DFT results

[r²SCAN] Ga4InAlP4Sb2 in P1, No. 1: CBM effective mass = 0.23 m₀
[r²SCAN] K3Ag3Sb2 in R-3m: CBM effective mass = 0.29 m₀
[r2SCAN+rVV10+SOC] Sn3Pt2S8Se2 in P3m1: CBM effective mass = 0.49 m₀
[r²SCAN] AgCNSe in Pnnm, No. 58: CBM effective mass = 0.52 m₀
[HISS] MoVF6 in R-3, No. 148 (remark: doubtful): CBM effective mass = 5.79 m₀
[r2SCAN+rVV10] CrSbF6 in R-3, No. 148: CBM effective mass = 1.07 m₀
[PBEsol] Au2AgLi3At6 in P31m, No. 157 (remark: doubtful: the gap is so narrow that the bands may be inverted): CBM effective mass = 0.05 m₀
[PBEsol] HfRb2IBr5 in I4mm, No. 107 (remark: doubtful): CBM effective mass = 1.13 m₀
[PBEsol] MgCd3S3Te in Pmn21: CBM effective mass = 0.14 m₀
[LDA] CdK2Br4 in C2/m, No. 12 (remark: doubtful: it relaxed to a cell whose proportions differ from the given one's by over 8%): CBM effective mass = 0.29 m₀
[r²SCAN] NbTa5Zr2O12 in P1, No. 1 (remark: doubtful): CBM effective mass = 2.40 m₀
[PBEsol] GaPt2Hf2Sb in I-42d, No. 122: CBM effective mass = 0.80 m₀
[PBEsol] BeHg3S4 in I-42m: CBM effective mass = 0.07 m₀
[r²SCAN] HfSn2SiO8 in C2/m, No. 12: CBM effective mass = 0.32 m₀
[BLYP] PbRhTiLi in F-43m, No. 216 (remark: doubtful): CBM effective mass = 1.81 m₀
[vdW-DF2] Ag2ZnSiS4 in I-42m: CBM effective mass = 0.16 m₀
[HSE06] CdZnSn2Sb4 in I-4 (remark: doubtful: the gap is so narrow that the bands may be inverted): CBM effective mass = 0.02 m₀
[r²SCAN] B4AsBi3 in I-42m, No. 121: CBM effective mass = 0.29 m₀
[r2SCAN+rVV10+SOC] ZnPb3STe3 in Amm2, No. 38: CBM effective mass = 0.15 m₀
[r²SCAN] Ba3Br2Cl4 in Amm2, No. 38: CBM effective mass = 0.64 m₀
[r²SCAN] Cd3HgSSe2Te in Cm: CBM effective mass = 0.07 m₀
[TASK] RbClF in I4/mmm, No. 139: CBM effective mass = 3.84 m₀
[LDA] MgLiSeI in R3m, No. 160: CBM effective mass = 0.22 m₀
[mBJ] Bi2ZnMgLi2 in P-4m2, No. 115: CBM effective mass = 0.04 m₀
[r²SCAN] TlBa2AgI6 in R3, No. 146 (remark: doubtful): CBM effective mass = 0.81 m₀
[PBEsol+D3(BJ)] Au2K2RbCsP2 in Pm, No. 6: CBM effective mass = 0.25 m₀
[optPBE-vdW] GaIn3S4Te2 in Cm, No. 8: CBM effective mass = 0.22 m₀
[MS1] IrCa2H5 in I4mm, No. 107: CBM effective mass = 0.58 m₀
[LDA] Rb4TlBr5 in I4 (remark: doubtful): CBM effective mass = 0.55 m₀
[TASK] GeHfO4 in C2221, No. 20: CBM effective mass = 0.85 m₀
[r²SCAN] LaAcCs2Se2S2 in P2/m, No. 10: CBM effective mass = 0.57 m₀
[WC] ZnMgGeSe2S2 in C2, No. 5: CBM effective mass = 0.20 m₀